{"formula": "Bi6Se5", "sg": "C2/m", "xc": "PBEsol", "density [g/cm3]": 8.920, "average nearest-neighbor distance ⟨d_NN⟩ [Å]": 2.959, "a-axis lattice constant [Å]": 7.203, "cell length b [Å]": 12.57, "lattice parameter c [Å]": 7.198, "angle β between the conventional lattice vectors a and c [°]": 109.6}
{"formula": "tetragonal Au1 Ru1 Ti4", "sg": "P4/mmm, tetragonal", "xc": "r2SCAN", "density [g/cm3]": 8.408, "average nearest-neighbor distance ⟨d_NN⟩ [Å]": 2.735, "a-axis lattice constant [Å]": 3.042, "lattice parameter c [Å]": 10.45, "avg. NN distance at the Au site (8 neighbors) [Å]": 2.851}
{"formula": "rhombohedral Ba1 P2 Ti1", "sg": "R-3m, rhombohedral", "xc": "r2SCAN", "density [g/cm3]": 4.502, "average nearest-neighbor distance ⟨d_NN⟩ [Å]": 2.723, "a-axis lattice constant [Å]": 3.857, "lattice parameter c [Å]": 21.22, "avg. NN distance at the Ti site (6 neighbors) [Å]": 2.579}
{"formula": "Cu4CdSn", "sg": "C2/m", "xc": "r2SCAN", "density [g/cm3]": 9.098, "average nearest-neighbor distance ⟨d_NN⟩ [Å]": 2.592, "a-axis lattice constant [Å]": 9.287, "cell length b [Å]": 3.208, "lattice parameter c [Å]": 6.321, "angle β between the conventional lattice vectors a and c [°]": 109.8}